{"formula": "BaCu2TiTe3Se", "sg": "No. 1", "xc": "DFT (PBEsol)", "V/N [A^3/atom]": 28.8}
{"formula": "MnFeIrSn", "sg": "No. 47", "xc": "DFT (r2SCAN)", "B0 [GPa]": 164}
{"formula": "ordered Mg0.5Zn0.5O", "sg": "No. 156", "case": "+1.5% [0001] uniaxial strain", "xc": "DFT (PBEsol)", "E_strain [meV per atom]": 0.784, "uniaxial normal stress (compression negative) [GPa]": 1.754}
{"formula": "CuCl3", "sg": "C2/m", "xc": "rVV10", "remark": "not the ground state", "V/N [A^3/atom]": 22.2}